Computed values

LDA run on NiIr2ScB in P4/mmm, no. 123, neutral Ni on the Ir site, 30-atom cell finished: DOS near EF (about ±0.4 eV) = 0.332 states/eV per atom